Computed values

## P6Pd5PtSr4 (Immm, #71)
HSE results
calculated E_gap: 0.0 eV

## Cs2S5O16 (P21)
r²SCAN results
calculated E_gap: 5.4 eV